formula, system, method, remark, (0/-1) charge transition level above the a-Si₂N₂O VBM [eV], depth of the (0/-1) defect level below the conduction band edge of amorphous Si₂N₂O [eV]
interstitial H near the interface of Si2N2O on Si(001), "1.3 Å into the Si from interface 2, bonded to 2 Si at charge +1, bonded to 1 Si at charge -1", HSE06 hybrid DFT, one site in one model; a metastable level; this method missed its lab check, 2.35, 2.66